Within r²SCAN, the (11-22) face of MnTe3V (#163) is found to have a workfunction of 5.1 eV.